Calculated properties

tetragonal Hf2GeSiO8 [I-4m2], on the lattice of Hf2SnSiO8
functional: PBEsol
elastic constant C44: 85.35 GPa
Poisson's ratio ν_H in the Hill approximation: 0.286
isotropic aggregate V_P: 6.394 km s⁻¹
transverse acoustic velocity v_T in polycrystalline form: 3.498 km s⁻¹
θ_D from elastic constants: 508.4 K

trigonal indium gallium aluminum nitride In4GaAlN6 [P3m1]
functional: PBEsol
remark: doubtful: the gap is so narrow that the bands may be inverted
m_h* (harmonic average over directions): 0.120 m0

tetragonal Hf-Al compound HfAl [P4/mmm]
functional: PBEsol
θ_D from elastic constants: 333.6 K

B2 RuTi [Pm-3m], +1% uniaxial strain along [001]
functional: LDA
electronic DOS in a window of about ±0.2 eV centered on the Fermi energy: 0.272 states/eV per atom
Fermi-surface average of v_F: 6.742 10⁵ m/s
strain energy: 1.558 meV/atom
σ (uniaxial, tension positive): 3.603 GPa